## reduced-density amorphous InGaZnO₄ (ρ = 4.75 g cm⁻³), O atom (bonded to 1 In and 2 Ga at 1.84 to 2.25 Å), defect-free quenched configuration #3
r2SCAN with semicore states results
remark: such values missed their lab check; a learned potential made the glass
quadrupole coupling C_Q of ¹⁷O: 5.25 MHz